r²SCAN+SOC gives the (110) surface of HfAu2Zn (Fm-3m) (4.6 Å film) (remark: doubtful) a D(E) averaged from about 0.2 eV below to about 0.2 eV above EF of 0.572 states/eV per atom.
WC gives Sc substituting for Zn in ZnTe (F-43m, #216) (site fraction 1/16) (remark: doubtful: the moment doesn't fit the electron count, so bands are partly filled on this k-mesh) a net spin magnetisation per cell of 0.750 μ_B and a largest local spin magnetic moment μ_spin of 0.596 μ_B.
MACE-MPA-0 (machine-learned potential) predicts that W substituting for vanadium in V6HfGe6 (P6/mmm, #191) (site fraction 1/18) has a substitution energy of 1.0 eV.
HSE gives a neutral O-site vacancy (site 1 of 2) in HCrO2 (Cc, #9) (supercell size: 32 atoms) a calculated widest band gap in the vicinity of the Fermi level of 3.376 eV, a calculated energy gap between occupied and unoccupied states of 3.376 eV, a net spin magnetisation per cell of 0.000 μ_B and a largest local spin magnetic moment μ_spin of 2.581 μ_B. Experiment gives HCrO2 (phase not stated) an optical gap of 3.0 eV (n-type inner layer of passive film on Cr, pH 8.5 buffer, photocurrent spectroscopy).
BEEF-vdW gives AuRb2Cs3Sb2 (R-3m, #166) an electron effective mass m* of 0.19 m_0.
GGA-PBEsol gives a neutral Co vacancy (site 3 of 4) in Ta2NbMoCo8 (P3m1) (36-atom cell) (remark: doubtful: two programs disagree under PBEsol) a net spin magnetisation per cell of 6.896 μ_B.
PET-MAD-S 1.6 (machine-learned potential) predicts that Ni2Hf6CO (C2/m, #12) has a K0 of 153 GPa.
GGA-PBEsol gives the (110) facet of Ni3Co4Ru (Pmm2, #25) (10.1 Å thick) a ⟨dNN⟩ of 2.421 Å, a vertical distance between the film's topmost and bottommost nuclei of 8.150 Å and a minimum distance between any two atoms of 2.391 Å.